diffusion of the pair of substitutional As and a vacancy on Si sites along the coincidence interface of tetragonal MoSi2(110) with Si-terminated 3C-SiC(111), 4:9 coincidence cell, rotation angle 0.1°, SiC strained by -2% and -2.3%
functional: DFT-PBEsol
remark: the same calculation in r2SCAN missed its lab check; an idealized interface
defect segregation energy, E_seg, from the MoSi2 bulk to the boundary (negative for attraction): -0.81 eV

diffusion of the pair of substitutional As and a vacancy on Si sites along the coincidence interface of tetragonal MoSi2(110) with Ta-terminated WC-type TaN(0001), 4:9 coincidence cell, rotation angle 0.1°, TaN strained by 2.8% and 2.5%
functional: RPBE
remark: the same calculation in r2SCAN missed its lab check; an idealized interface
defect segregation energy, E_seg, from the MoSi2 bulk to the boundary (negative for attraction): -1.22 eV

diffusion of the pair of substitutional S and a vacancy on Si sites along the coincidence interface of tetragonal MoSi2(110) with Ti(0001), 4:9 interface supercell, azimuthal rotation 0.1°, misfit strain of 2.8% and 2.5% taken up by Ti
functional: DFT-PBEsol
remark: the same calculation in r2SCAN missed its lab check; an idealized interface
defect segregation energy, E_seg, from the MoSi2 bulk to the boundary (negative for attraction): -2.17 eV

diffusion of the pair of substitutional Ti and a vacancy on Si sites along the (112)[1-10] symmetric tilt grain boundary in C11b MoSi2
functional: RPBE
remark: not checked against measurements
defect segregation energy, E_seg, from the MoSi2 bulk to the boundary (negative for attraction): -2.01 eV